{"formula": "InGaZnO4 in the amorphous state", "case": "O atom (neighbours Zn at 1.97 Å (which has 5 O), In at 2.17 Å (4 O), In at 2.17 Å (5 O), In at 2.21 Å (5 O); 3.07 Å from the defect) at an O vacancy (charge +1; the missing O was bonded to 2 In, 1 Ga and 1 Zn; nearest metals In at 2.1 Å, In at 2.2 Å, Ga at 2.4 Å, Zn at 2.5 Å and In at 3.2 Å)", "xc": "r2SCAN", "remark": "a learned potential made the glass; this form is never the stable one in HSE06", "s-projected atomic spin population (PAW sphere) [electrons]": 0.009, "α minus β p-electron population in the atom's PAW sphere [electrons]": 0.071}
{"formula": "SiH* → H* + Si* on O-precovered Ru(0001) (11.8 O/nm²)", "case": "slab area 1.02 × 10⁻¹⁴ cm² per cell", "xc": "RPBE//rev-vdW-DF2", "remark": "not checked against measurements", "reaction energy with each species adsorbed separately [eV]": 0.49}
{"formula": "(101) surface of α-cristobalite SiO2 with 4.9 Q³ silanols/nm²", "case": "band of the symmetric C-H stretch of CH3 bonded to O (one mode per cell) at the reacting site after the step O-H* + Hf(MeCp)2Me(OMe) → O-Hf(MeCp)2(OMe)* + CH4, computational cell 1.6 nm² in area", "xc": "PBEsol", "remark": "the product may have lower forms", "average interatomic distance in the bonds that stretch [Å]": 1.105}
{"formula": "monoclinic HfO2", "sg": "P21/c", "case": "Ru_i, charge +2, spin 1, about Ci symmetry, nucleus: Hf with 7 O at 2.05 to 2.24 Å and 1 Ru at 2.56 Å, 2.56 Å from the atom with the most spin, mean of 2 alike", "xc": "HSE06", "remark": "hardly checked against measurements for such a metal; the ground state is unsure; the isotropic part lacks core polarization", "isotropic hyperfine coupling constant of ¹⁷⁷Hf [MHz]": -2.95, "¹⁷⁷Hf dipolar HFC A_dip (A∥ = A_iso + 2A_dip) [MHz]": 0.22}
{"formula": "Si", "case": "Cd_Si, charge +1, spin 3/2, about Td symmetry, nucleus: Si with 4 Si at 2.35 to 2.36 Å, 9.73 Å from the atom with the most spin, mean of 12 alike", "xc": "PBEsol on HSE06 geometries", "local spin population from Voronoi analysis [electrons]": 0.012}